2×1-reconstructed Si(001) with rebonded SB steps, otherwise H-terminated, reaction PH2C(CH3)3(g) → PHC(CH3)3* + H* (dissociative adsorption) at two neighbouring rebonded atoms at a step's foot (bare Si and bare Si), surface supercell of 4.73 nm²
functional: r²SCAN+rVV10
remark: not checked against measurements
adsorption energy prior to reaction, negative for binding: -1.63 eV
ΔE_rxn from the separated reactants to the product: -2.82 eV

glassy InGaZnO₄, O atom (bonded to 2 In and 2 Zn; 3.12 Å from the defect) at interstitial H (charge +1; as a hydroxyl; nearest metals Ga at 2.3 Å, Zn at 2.4 Å, Zn at 2.6 Å, In at 2.8 Å and In at 2.8 Å)
functional: r²SCAN
remark: such values missed their lab check; a learned potential made the glass; includes a lasting rearrangement of the glass; the sign means little, as η is near 1
NQCC C_Q for ¹⁷O: 3.33 MHz
asymmetry parameter of the nuclear quadrupole interaction: 0.94

H-covered Ir(111) at a coverage of 1.3 H atoms/nm², starting from the clean surface, reaction H(g) → H(surface), cell area 0.76 nm²
functional: rev-vdW-DF2//r²SCAN+rVV10
remark: r2SCAN+rVV10 missed its lab check
cumulative average reaction energy up to this coverage, starting from zero: -2.93 eV

the aqueous conversion of [FeCl2(OH)(H2O)]⁻ (distorted tetrahedral, quintet) to [FeCl2(OH)]⁻ (trigonal planar, quintet), balanced by liquid water
functional: r²SCAN-D4/SMD//B3LYP-D4 with no outer waters
remark: not checked against measurements
ΔG°(25 °C): -2.0 kJ mol⁻¹

2H-WSe₂ (space group P63/mmc) doped with 2.0×10²¹ cm⁻³ tantalum occupying 12.5% of the tungsten sites, regular array of neutral impurities in a bulk layered crystal clamped at its undoped r2SCAN+rVV10 lattice
functional: r²SCAN+rVV10
remark: not checked against measurements; rough, as the carriers share unlike valleys
mean lattice strain Δa/a on cell relaxation: 0.129 %
strain along the c axis if the cell were allowed to relax: -0.955 %
lattice strain perpendicular to the c axis upon cell relaxation: 0.670 %
dopant-induced linear strain normalized to dopant density: 0.64 Å3
computed change in Eg due only to the lattice strain from the dopants: -0.052 eV

conversion of surface-bound H₂ to 2 H adatoms on the Ru(0001) facet with an EtCp surface density of 1.3 per nm², A = 1.59 nm²
functional: RPBE//rev-vdW-DF2
remark: the clean surface's cell may differ in width
ETS(covered) − ETS(clean), both relative to the gas phase: 0.19 eV

hydroxylated monoclinic ZrO₂(1̄11) with 4.5 bridging OH nm⁻², reaction Hf(MeCp)2Me(OMe) → Hf(MeCp)2(OMe)* + Me* (Hf(MeCp)2Me(OMe) = methoxo(methyl)bis(methylcyclopentadienyl)hafnium), supercell area of 1.33 nm²
functional: rev-vdW-DF2//r²SCAN+rVV10
remark: not checked against measurements
reaction energy to the adsorbed products, relative to the separated reactants: -1.05 eV

polar orthorhombic (Pca21) HfO2 with Gd on 12.5% of the cation sites and Nb on 12.5% of the cation sites, stress-free, one quasi-random Hf24Gd4Nb4O64 cell, uniform polarization reversal through the tetragonal structure
functional: HSE06 on r²SCAN+rVV10 geometries
remark: not checked against measurements
activation barrier for ferroelectric switching: 36.6 meV per formula unit